DFT results

When a (110)-oriented surface of double perovskite NbScBa2O6 in Fm-3m, #225 is calculated with r2SCAN meta-GGA, the surface energy σ is 1.3 J m⁻².
When Mo7Se8 in P-1, #2 is calculated with r2SCAN meta-GGA, the crystallographic density D_x is 6.83 g/cc, the energy above the convex hull of competing phases is 54 meV/atom, the cohesive energy is 4.52 eV atom⁻¹ and the DOS(E_F) is 0.36 per eV per atom.
We ran r2SCAN meta-GGA on PtBe3 in I4/mmm and found that its net magnetization is 0.0 μ_B/atom.
When a (130)-oriented surface of Co5Si in Pmmn, #59 is calculated with r2SCAN meta-GGA, the WF is 5.0 eV.
We ran r2SCAN+rVV10 on WAsPSe2 in P3m1, #156 and found that its V/N is 22 Å3/atom.
When In7Sc2K7O16 in R3m, #160 is calculated with r2SCAN meta-GGA, the net magnetization is 0.0 μ_B/atom.
When Ti3Si2N6 in R-3m is calculated with r2SCAN meta-GGA, the V/N is 10 Å3/atom.
When HfNi4Pt in F-43m is calculated with r2SCAN meta-GGA, the largest atom-resolved magnetic moment is 0.36 μB, the net magnetization is 0.20 T, the absolute value of the spin polarization at E_F is 44 % and the energy of the lowest non-ferromagnetic order relative to the ferromagnetic state is 8 meV per magnetic atom.
When Ga4As2S3 in Cmc21, #36 is calculated with HSE06 hybrid DFT, the computed energy band gap is 2.8 eV.
We ran HSE06 hybrid DFT on La4Gd2O9 in C2/m (remark: the magnetic order is undecided) and found that its net magnetization is 0.0 μ_B/atom.
When Fe42MoSi13As2 in I4mm, #107 is calculated with r2SCAN meta-GGA (remark: the magnetic order is undecided), the largest atom-resolved magnetic moment is 2.93 μB, the net magnetization is 1.67 T, the absolute value of the spin polarization at E_F is 28 % and the energy of the lowest non-ferromagnetic order relative to the ferromagnetic state is 0.0 meV per magnetic atom.
When a neutral V(O) center in WFe7Sr8O24 in Pm-3m, #221 is calculated with r2SCAN+U, the ΔM_tot per vacancy is 2 μB.